Calculated properties

At the r2SCAN level, Sr3Ag2Zn2P4 in No. 164 shows a cell volume per atom of 22.3 Å³ per atom.
According to LAK, MnP-type nickel monosilicide (+1.8% shear strain between [001] and [100]) has a density of electronic states g(E) within roughly 0.2 eV on either side of the Fermi level of 0.264 states/eV per atom.
At the N12-SX level, In2AlP2As in No. 8 (on the lattice of In2GaP2As) shows a calculated Eg of 1.88 eV.
At the r2SCAN level, Ge3Si2C in No. 156 shows a cell volume per atom of 18.2 Å³ per atom.
According to RPA@PBEsol, CoPtNi2 in No. 123 (remark: doubtful: it includes the strain energy of another functional's geometry) has an E_form of -0.09 eV/atom.
At the vdW-DF2 level, barium thioaluminate (BaAl2S4) in No. 97 shows a B0 of 33 GPa.
At the HSE06 level, NbMo3Co3 in No. 187 (-0.75% uniaxial strain along [11-20]) shows a density of electronic states g(E) within roughly 0.2 eV on either side of the Fermi level of 0.599 states/eV per atom.
At the PBEsol level, Ru5NiSi6 in No. 12 shows a density of electronic states g(E) within roughly 0.4 eV on either side of the Fermi level of 0.434 states/eV per atom.
According to PBEsol, MnCo2Al in Pm-3m (remark: doubtful: the average over energy may be far from the value at the Fermi level itself, and can even change the other way) has a density of electronic states g(E) within roughly 0.4 eV on either side of the Fermi level of 0.632 states/eV per atom.
According to PBEsol+DMFT, Mn2Ir4GaAl in No. 123 has a largest screened d-shell local moment in the paramagnetic phase of 3.723 Bohr magnetons and a max. instantaneous d moment of 3.863 Bohr magnetons.
According to PET-OMAD-S (machine-learned potential), MgLi2SnS4 in No. 111 has a B0 of 40 GPa.
According to LDA, LaNiO6Br in No. 149 (spins up-up-down) (remark: doubtful: this method may have relaxed the cell to another structure than the given one) has a calculated Eg of 0.15 eV.
According to r2SCAN, ScPt7 in Fm-3m (remark: doubtful) has a density of electronic states g(E) within roughly 0.2 eV on either side of the Fermi level of 0.951 states/eV per atom.
According to MACE-MPA-0 (machine-learned potential), ZrPtGe2 in No. 129 (remark: without LO-TO splitting) has a highest phonon wavenumber at q = 0 (without LO–TO splitting) of 218 1/cm.
At the mBEEF level, TaAs in Cmcm (remark: doubtful: it includes the strain energy of another functional's geometry) shows an E_form of -0.48 eV/atom.
According to PET-OMat-S (machine-learned potential), CrTa4NbB6 in No. 10 has an E_form of -0.51 eV/atom.
According to PBEsol, KNbS3 in No. 38 (-3.6% uniaxial strain along [001]) (remark: doubtful: the k-mesh, or the interpolation on it, may be too coarse) has a shortest Nb–neighbor distance in the first coordination shell of 2.247 Å.
According to PET-OMAD-S (machine-learned potential), NbZr2Ru4Ge2Si2 in No. 71 has an E_form of -0.68 eV/atom.
At the EAM (force field) level, CoAg2Cu in P4/mmm shows a B0 of 135 GPa.
At the GW (G0W0@r2SCAN) level, FeNb2O6 in P42/mnm (remark: doubtful) shows a calculated Eg of 0.82 eV. Measurements on FeNb2O6 (columbite, Pbcn) find an optical gap of 2.08 eV (Fe2+ to Nb5+ charge-transfer transition).
According to PBEsol, Ni3AgCuGa3 in Pmm2 (-0.75% biaxial strain in the (100) plane) has a cell volume per atom of 12.8 Å³ per atom.
At the r2SCAN level, Gd3O in No. 182 shows a cell volume per atom of 24.1 Å³ per atom.
According to r2SCAN, K2TeF2Cl4 in No. 139 has a calculated Eg of 2.87 eV.
According to r2SCAN, RbNaAg2Se2 in No. 12 has a calculated direct gap Eg,dir of 2.554 eV.